Task: estimate the HISS result for interstitial hydrogen close to the interface between Al$_2$O$_3$ and GaN(0001) (1.3 Å into GaN, measured from its Ga-face (0001) junction with Al$_2$O$_3$ (interface 1), N coordination 1 at defect charge +1, Ga coordination 1 at defect charge -1) (remark: one site in one model; shallow levels aren't counted; its depth differs with its charge).
Answer: most stable defect charge state with the Fermi energy at the valence-band maximum of GaN 1 e and most stable defect charge when the Fermi energy is at the bottom of the GaN conduction band -1 e

Q: What does TASK give for an O vacancy near the interface of SiO2 on the polar faces of GaN (3.6 Å into the amorphous SiO2 from interface 1, the Ga face, (0001), of GaN against SiO2, at a site bonded to 2 Si) (remark: one site in one model; shallow levels aren't counted; a nearby site is lower; a lower state of another sort isn't counted)?
A: The most stable defect charge state with the Fermi energy at the valence-band maximum of GaN is 2 e and the most stable defect charge when the Fermi energy is at the bottom of the GaN conduction band is 0.00 e.